| crystal | symmetry | system | theory | remark | electron effective mass [m0] | experimental value |
|---|---|---|---|---|---|---|
| cubic perovskite BaTiO₃ | - | +0.75% shear, axes [001] and [110] | DFT-PBEsol | - | 0.55 | unstrained BaTiO3 (phase not stated): electron mass 10 m_e (smallest effective mass, slightly oxygen-deficient) |
| monoclinic LiAuI₄ | P2₁/c | biaxial ε∥ = +1%, (001) plane | DFT (LDA) | - | 0.53 | - |
| hexagonal SbI₃ | P6₃ | -3.6% uniaxial deformation along [112̄0], cell otherwise fixed | rev-vdW-DF2 | - | 0.42 | - |
| double perovskite Sr₂AlSbO₆ | - | +2.25% uniaxial deformation along [110] | DFT-PBEsol | - | 0.27 | - |
| ScGe2SbS5 | P3m1 | - | DFT (LDA) | doubtful | 0.72 | - |
| CdZn3O4 | Cm | - | PBEsol+D3(BJ) | doubtful: the gap is so narrow that the bands may be inverted | 0.06 | - |
| rhombohedral PbAs₂O₂Te₂ | R3̄m | - | rVV10 | - | 0.07 | - |
| HgZn7SeTe7 | Pm | - | rSCAN | - | 0.13 | - |
| monoclinic ordered Ge₀.₅Si₀.₅O₂ | P2₁ | biaxial ε∥ = -1.2%, (100) plane | DFT-PBE | - | 0.58 | - |
| monoclinic YIn₂Al₂N₅ | Cm | - | DFT-PBE | - | 0.22 | - |
| monoclinic CsRbLi₄Cl₆ | C2/m | - | DFT-PBE | - | 0.44 | - |
| tetragonal Sc₄YN₅ | I4/mmm | - | DFT-r2SCAN | doubtful | 0.23 | - |
| monoclinic Sc₂In₂AlN₅ | C2/m | -0.75% uniaxial deformation along [010] | DFT-PBE | - | 0.51 | - |
| rhombohedral CdHfO₃ | R32 | - | DFT-PBE | - | 0.33 | - |
| orthorhombic Pd₃Nb₂Se₈ | Pbam | biaxial ε∥ = +2%, (001) plane | DFT-r2SCAN | - | 0.56 | - |
| GeSi11 | Cm | on the lattice of SnSi11 | DFT-PBE | doubtful | 0.28 | - |
| monoclinic Sc₂InGaS₆ | Cm | - | DFT (LDA) | doubtful | 0.84 | - |
| tetragonal CaSrHf₂O₆ | P4/mmm | at p = 3 GPa | BLYP | - | 0.49 | - |
| rhombohedral Al₂S₃ | R3 | - | PBEsol+D3(BJ) | - | 0.43 | - |
| monoclinic LiCaHGeO₄ | P2₁ | lattice parameters set to LiCaHSiO₄ values | rSCAN | - | 0.49 | - |
| monoclinic ordered Sn₀.₅Si₀.₅O₂ | C2 | biaxial ε∥ = -3%, (001) plane | DFT-PBE | - | 0.64 | - |
| BaCdC2O6 | R-3m | - | PBEsol+D3(BJ) | - | 0.64 | - |
| orthorhombic AlBN₂ | Pmc2₁ | +1% uniaxial deformation along [100] | DFT-r2SCAN | - | 0.67 | - |
| Na2HgO2 | I4/mmm | +2.4% biaxial strain in the (001) plane, other dimensions held | PW91 | - | 0.56 | - |